Computed values

wurtzite GaN (P63mc), interstitial W, net spin 2 μB at charge +2 and 1 μB at charge +1, in a metastable form at charge +2 by r2SCAN + one-dimensional multiphonon theory with HSE06 coupling (remark: the carrier changes its orbital on the way; such values missed their lab check badly, and real capture can be far faster) => direct nonradiative multiphonon electron capture cross section at T = 300 K, initial charge state +2 6.7e-14 cm²
monoclinic HfO2 (P21/c), interstitial Rh, net spin 1 μB at charge 0 and 0 μB at charge -1 by HSE06 + one-dimensional multiphonon theory (remark: one charge is never the lowest (negative U); one vibration describes it poorly; such values missed their lab check badly, and real capture can be far faster) => direct nonradiative multiphonon electron capture cross section at T = 300 K, initial charge state 0 1.3e-15 cm², direct nonradiative multiphonon electron capture cross section at T = 150 K, initial charge state 0 2e-15 cm², direct nonradiative multiphonon electron capture cross section at T = 450 K, initial charge state 0 9.9e-16 cm², direct multiphonon rate coefficient for electron capture at T = 300 K into the defect with initial charge q = 0 1.2e-08 cm³/s, thermal activation energy of σ_n near 300 K, electron capture at q = 0 -0.02 eV
β-silicon nitride, oxygen on the nitrogen site, on the N site with 3 Si neighbours at a mean 1.73 Å, net spin 0 μB at charge +1 and 1 μB at charge 0 by HISS + one-dimensional multiphonon theory with HSE06 coupling (remark: one charge is never the lowest (negative U); one vibration describes it poorly; such values missed their lab check badly, and real capture can be far faster) => direct non-radiative multiphonon capture cross-section for holes at 300 K, defect initially in charge state 0 1.6e-23 cm²
4H-SiC (P63mc), vacancy of Si next to a vacancy of Si, on the quasi-cubic site of Si and the quasi-cubic site of Si, net spin 2 μB at charge 0 and 3 μB at charge -1 by HSE06 + one-dimensional multiphonon theory (remark: the same atoms are lower as another defect; the spin is unsure; may be a broken-symmetry spin state; from an extrapolated curve; other routes probably dominate; such values missed their lab check badly, and real capture can be far faster) => direct non-radiative multiphonon capture cross-section for holes at 300 K, defect initially in charge state -1 4.9e-21 cm², direct non-radiative multiphonon capture cross-section for holes at 150 K, defect initially in charge state -1 4.8e-21 cm², direct non-radiative multiphonon capture cross-section for holes at 450 K, defect initially in charge state -1 1e-20 cm², nonradiative hole capture coefficient at 300 K, direct multiphonon emission, for a centre initially in charge state -1 4.5e-14 cm³/s, activation energy of the hole capture cross section near 300 K for charge state -1 0.03 eV
alpha-Al2O3 (R-3c), interstitial Ir, net spin 0 μB at charge +1 and 1 μB at charge 0 by DD-r2SCAN + one-dimensional multiphonon theory with HSE06 coupling (remark: one charge is never the lowest (negative U); from an extrapolated curve; depends on where the coupling is taken; such values missed their lab check badly, and real capture can be far faster) => direct nonradiative multiphonon electron capture cross section at T = 300 K, initial charge state +1 3.1e-16 cm²